Crystal & Space group & Case & Method & Remark & Highest optical phonon frequency at Γ [cm⁻¹] \\
\hline
Mn$_5$Ga & Cmmm & - & MACE-MPA-0 (machine-learned potential) & doubtful: it relaxed to a cell whose proportions differ from the given one's by over 8%; without LO-TO splitting & 248 \\
MgScAu$_2$ & P4/mmm & - & GGA-PBEsol & without LO-TO splitting & 261 \\
Fe2Ga2Ge & P-3m1 & - & GGA-PBEsol & not the ground state; without LO-TO splitting & 285 \\
Na2ThAs2 & P-3m1 & +1.2% biaxial strain in the (11-20) plane & GGA-PBEsol & without LO-TO splitting & 193 \\